DFT results

compound; symmetry; functional; formation energy referenced to the Imm2 phases of SnSi2Ge3 and PbSi2Ge3 [meV/atom]
SnPbSi4Ge6; C2; PBE; 1.336